We ran r2SCAN+rVV10//rev-vdW-DF2 on AlH$_2$(CH$_3$O) on Al-terminated D0₂₃-ZrAl$_3$(110) (remark: the same calculation in rev-vdW-DF2 missed its lab check on binding energies) and found that its harmonic free energy of adsorption at 10 Pa (200 °C) is -1.42 eV, its harmonic free energy of adsorption at 10 Pa (300 °C) is -1.15 eV and its harmonic free energy of adsorption at 10 Pa (400 °C) is -0.88 eV. When an O atom (bonded to 1 Ga and 3 Zn; 3.66 Å from the defect) at interstitial H (charge +1; as a hydroxyl; nearest metals Ga at 2.5 Å, In at 2.6 Å, In at 2.7 Å, Ga at 2.9 Å and Zn at 3.0 Å) in In-Ga-Zn oxide (amorphous, 1:1:2 metal atomic ratio) is calculated with LAK on r2SCAN geometries (remark: such values missed their lab check; a learned potential made the glass), the quadrupole coupling C_Q of ¹⁷O is -2.62 MHz. We ran DFT (r2SCAN) on polar orthorhombic (Pca21) ZrO2 with Y on 3.12% of the cation sites and V on 3.12% of the cation sites (stress-free, one quasi-random Zr30YVO64 cell, uniform polarization reversal with oxygen crossing the cation planes, through Pbcm) (remark: not checked against measurements) and found that its switching barrier is 140.1 meV per formula unit, its energy of the reversed state relative to the start, with the dopants left in place is -0.5 meV per formula unit and its spontaneous polarization (half the charge switched along c) is 73.0 μC/cm². We ran r2SCAN+rVV10 on the perovskite compound PbTiO$_3$ (film orientation: (110), biaxial strain: 0%, SG: P1, axes: pseudocubic, a ≤ b) (remark: not checked against measurements) and found that its mean polar displacement of Ti along a is 0.002 Å, its mean polar displacement of Ti along b is 0.291 Å and its mean polar displacement of Ti along c is 0.064 Å. We ran hybrid DFT (HSE06) on interstitial O near the interface of Al2O3 on cation-terminated In0.5Ga0.5As(001) (0.7 Å into the In0.5Ga0.5As from interface 2, the lower cation-terminated (001) face of In0.5Ga0.5As against Al2O3, bonded to 1 As + 1 In at charge +2, bonded to 1 Al + 1 Ga + 1 In at charge -2) (remark: one site in one model; a metastable level; includes a wider rearrangement of the stack; the defect moves or rebonds away from this site; not converged with the cell's size; a charge may be bound only by the small cell; its depth differs with its charge; this method missed its lab check) and found that its transition level above valence band of In0.5Ga0.5As (-1/-2) is 0.06 eV, its transition level below conduction band of In0.5Ga0.5As (-1/-2) is 0.46 eV, its transition level above valence band of amorphous Al2O3 (-1/-2) is 1.99 eV and its transition level below conduction band of amorphous Al2O3 (-1/-2) is 3.45 eV. When a shorted FeCAP made of (001)-oriented Pca21 Hf$_{0.5}$Zr$_{0.5}$O$_2$ and (100)-oriented, oxygen-terminated IrO$_2$ electrodes (8 cation planes thick, ordered alloy, rutile IrO2 strained to fit the film, abrupt single-domain model, polarization counted from cubic fluorite, with 1/2 O added and 1/2 H added for each outermost cation at its top interface, polarized away from the top interface) is calculated with TASK on r2SCAN+rVV10 geometries (remark: the same calculation in HSE06 missed its lab check), the electron barrier (interface that the polarization points away from) is 4.42 eV, the electron barrier (interface that the polarization points toward) is 2.10 eV, the hole barrier (interface that the polarization points away from) is 0.93 eV and the hole barrier (interface that the polarization points toward) is 3.25 eV. We ran r2SCAN+rVV10 on one CO2 molecule in non-crystalline As$_2$Se$_3$ (at one cell's bottleneck, in a ring of 9 As and 8 Se atoms, centred 2.72 Å from the nearest atom of the undisturbed glass, closest contact O to As 2.80 Å) (remark: not checked against measurements; a learned potential made the glass; a lower path may be missing) and found that its barrier to permeation (highest point of the easiest path through the glass, relative to the free gas) is 0.77 eV, its barrier to diffusion (highest point of the easiest path through the glass, relative to the lowest site) is 1.22 eV and its zero-point correction to the barrier to permeation is 0.02 eV. When Ga:CdSe in the wurtzite (P6₃mc) structure at [Ga] = 4.9×10²⁰ cm⁻³, i.e. 2.78% of the Cd sites (periodic dopant array, charge state q = 0, cell fixed to the undoped r2SCAN+rVV10 lattice, no SOC) is calculated with LAK on r2SCAN geometries (remark: not checked against measurements), the band velocity relative to the undoped band's (corrected for the array's band folding, at the Fermi surface) is 0.95, the spectral weight kept by the unfolded band (at the Fermi surface) is 78 %, the share of the band on Ga (at the Fermi surface) is 11 % and the share of the band on the replaced atom before doping (at the Fermi surface) is 1.3 %. When ZrO$_2$ with the monoclinic P21/c structure and dual cation substitution by Ge (3.12%) and Sn (3.12%) (fully relaxed Zr$_{30}$GeSnO$_{64}$ supercell, one special quasi-random structure) is calculated with DFT (PBEsol) (remark: not checked against measurements), the energy relative to the polar Pca21 phase is -46.3 meV per formula unit. We ran DD-r2SCAN on a defect pair of Si-site Ti and Si-site Mg (Ti$_\text{Si}$–Mg$_\text{Si}$) in beta-Si$_3$N$_4$ (total spin moment of 0 μB in the -2 charge state and 1 μB in the -3 charge state) (remark: the pair isn't bound at some charges) and found that its transition level above valence band (-2/-3) is 5.42 eV and its transition level below conduction band (-2/-3) is 1.53 eV. We ran TASK on interstitial H in the near-interface region of the SiO$_2$/GaN(1-100) system (depth of 0.1 Å in amorphous SiO$_2$ from interface 1, 1 N neighbor(s) in charge state +1, 1 N neighbor(s) in charge state -1) (remark: one site in one model; the H stays a proton, with its electrons on the stack's own atoms; the same calculation in HSE06 missed its lab check) and found that its transition level above valence band of GaN (0/-1) is 2.57 eV. When the gas-phase dissociative electron attachment e⁻ + Sc(vinyl)3 → Sc(vinyl)2 + C2H3⁻ is calculated with CCSD(T)//ωB97X-D3(BJ) (remark: not checked against measurements), the thermochemical threshold energy at 0 K is 3.14 eV. When solid V(NMe2)4 (P-1 molecular crystal with 4 formula units in the primitive unit cell) is calculated with rev-vdW-DF2 (remark: this method missed its lab check on differences between like compounds; this functional's sublimation energies depend on the pseudopotentials), the static sublimation energy (no vibrations) is 87.3 kJ/mol, the sublimation enthalpy at 298 K is 83.1 kJ/mol and the energy change of a free molecule on relaxing from its shape in the crystal is -2.4 kJ/mol. We ran PBE0-D3(BJ)/SMD//B3LYP-D4 on OH⁻-mediated Si–Si scission of Si(OH)$_3$-Si(OH)$_3$ (a cluster representing silicon) in aqueous medium (plus 3 explicit H2O, etchant conc. 1 M, proceeding associatively) (remark: this method missed its lab check; B3LYP-D4 and ωB97M-V disagree, so the saddle may be misplaced) and found that its Gibbs energy barrier at 25 °C (largest rise from the reactants or any minimum reached first) is 62.5 kJ/mol and its log10 of the Eyring rate per bond in s⁻¹ (25 °C, 1 mol/L of etchant) is 1.8. We ran binary-encounter-Bethe (BEB) theory on Hartree-Fock orbitals with an ωB97M-V threshold on gaseous RhCp(CO)(thf) (name: carbonyl(cyclopentadienyl)(tetrahydrofuran)rhodium) (remark: not checked against measurements) and found that its total electron-impact ionization cross section at 8 eV is 0.535 Å², its total electron-impact ionization cross section at 10 eV is 1.34 Å², its total electron-impact ionization cross section at 12 eV is 2.63 Å², its total electron-impact ionization cross section at 15 eV is 5.08 Å², its total electron-impact ionization cross section at 20 eV is 10.8 Å² and its total electron-impact ionization cross section at 30 eV is 20.1 Å². We ran r2SCAN on PBEsol geometries on randomly placed Sn atoms on Al sites in CuAl$_2$ (space group I4/mcm, No. 140) (defect-to-lattice-site ratio 11.9:100, corresponding to 18% of the aluminum positions) and found that its rough share of the projected density of states at the Fermi level (on Cu) is 46 %, its rough share of the projected density of states at the Fermi level (on Al) is 32 % and its rough share of the projected density of states at the Fermi level (on Sn) is 22 %. We ran RPBE+D4 on diffusion of the interstitial N along the coincidence interface of Al3Sc(111) with two sheets of graphene (matched at 3:16 surface cells, rotated by 30°, graphene strained by 1.8% and 1.8%) (remark: the same calculation in r2SCAN missed its lab check; an idealized interface) and found that its segregation energy from the same defect in bulk Al3Sc (negative if bound) is -0.59 eV. When InSb (F-43m) with Te on 1.56% of the Sb sites (2.3×10²⁰ cm⁻³) (periodic array of neutral dopants, at the undoped r2SCAN+rVV10 lattice, no spin-orbit coupling) is calculated with LAK on r2SCAN geometries (remark: the same calculation in HSE06 missed its lab check), the rise of the absorption edge (undoped host with as many electrons in rigid bands) is 0.809 eV, the optical effective mass (undoped host with as many electrons in rigid bands) is 0.165 m_e and the unscreened plasma energy (undoped host with as many electrons in rigid bands) is 1.37 eV. When the aqueous reaction of the OH⁻ ion with Ti(OSiH$_3$)$_2$(OH)–OSiH$_3$ (a molecular model of titanium silicate) to cleave the Ti–O linkage (hydrolytic pathway, 1 M etchant, 3 added explicit waters) is calculated with r2SCAN-D4/SMD//B3LYP-D4 (remark: this method missed its lab check; the change with temperature is unreliable; the metal has fewer neighbors than in many solids, so may react far more easily than its film; the metal may hold too few waters; ωB97M-V's barriers on metals are below measured ones; forms with a further bridge, which can be much lower, were left out), the log10 of the Eyring rate per bond in s⁻¹ (80 °C, 1 mol/L of etchant) is 8.6. When an Al atom (in AlCl; bonded to Cl, and to 3 O of the surface) of the adsorbed product of the step O-H* + O-AlMeCl* → (O)2AlCl* + CH4 (earlier: AlMe2Cl monomer binds at O-H and loses Me as CH4) on amorphous InGaZnO$_4$ with 6.9 OH groups/nm² (surface coverage 0.86 nm⁻²) is calculated with HSE06 ΔSCF on r2SCAN+rVV10 geometries (remark: not checked against measurements; one small patch, and a learned potential made the glass; the surface is metastable, as it has a lower form; the product may have lower forms), the core-level Al 2p3/2 binding-energy shift (relative to Al bonded to 2 C and Cl in gaseous AlMe2Cl) is -2.10 eV. When the reaction of Ti(NH$_2$)$_2$I$_2$ with NH$_3$ to form Ti(NH$_2$)$_3$I and HI in the gas phase is calculated with transition-state theory with Eckart tunneling on r2SCAN-D4//ωB97X-D3(BJ) (remark: the same calculation in ωB97M-V missed its lab check on rates), the log10 of the rate constant in cm³ molecule⁻¹ s⁻¹ (100 °C, high-pressure limit) is -19.9, the log10 of the rate constant in cm³ molecule⁻¹ s⁻¹ (200 °C, high-pressure limit) is -18.3, the log10 of the rate constant in cm³ molecule⁻¹ s⁻¹ (300 °C, high-pressure limit) is -17.4 and the log10 of the rate constant in cm³ molecule⁻¹ s⁻¹ (400 °C, high-pressure limit) is -16.7. We ran r2SCAN+rVV10 on single Na atom on freestanding 1H-MoSe$_2$ monolayer with one Se vacancy in the top Se layer (as adsorbed, incident from above) and found that its shortest Na-Se distance is 3.25 Å. When F-43m InAs containing 2.8×10²⁰ cm⁻³ of Hg_In defects (1.56% of In sites) (ordered array of charge-neutral dopants, undoped lattice constants from r2SCAN+rVV10) is calculated with DFT (r2SCAN) (remark: not checked against measurements), the change from spin-orbit coupling in the Fermi level's depth in the band (undoped host with as many holes in rigid bands) is 0.083 eV. When an H atom (neighbours Ga at 1.56 Å (which has 3 O), In at 2.23 Å (5 O); nearest O at 2.56 and 2.61 Å) at an O vacancy holding one H (charge +1; as H on metal; the missing O was bonded to 2 In, 1 Ga and 1 Zn; nearest metals Ga at 1.7 Å, In at 2.2 Å, In at 2.3 Å, Zn at 2.7 Å and Ga at 3.2 Å) in In-Ga-Zn oxide (amorphous, 3:1:1 metal atomic ratio) is calculated with DFT (r2SCAN) (remark: such values missed their lab check, which had only other elements; a learned potential made the glass; includes a lasting rearrangement of the glass), the quadrupole coupling C_Q of ²H is 0.088 MHz and the field-gradient asymmetry η is 0.11.